| Compound | System | Theory | Hirshfeld charge of the scandium atom [e] | Hirshfeld q_min(Br) [e] | Most positive bromine Hirshfeld atomic charge [e] | Hirshfeld spin on Sc | Lowest Hirshfeld atomic spin density among the Br atoms | Highest Br Hirshfeld spin population |
|---|---|---|---|---|---|---|---|---|
| gaseous ScBr3⁺ | doublet, cation of: scandium tribromide | ωB97X-D3(BJ) | 0.81 | -0.04 | 0.12 | 0.00 | 0.01 | 0.50 |